Computed values

With r2SCAN+U, we obtain for BeMgO8Ti2V2 (No. 20) a lead of parallel spins over the best other order of -231 meV per magnetic atom.